Simulation summary

According to RPBE//rev-vdW-DF2, the reaction Zr(N(CH3)2)3(Cp)* → Zr(N(CH3)2)2(Cp)* + N(CH3)2* on Al-terminated D023-ZrAl3(110) (remark: this method puts whole depositions too far uphill) has a reaction energy at infinite separation of the adsorbed species of -1.95 eV.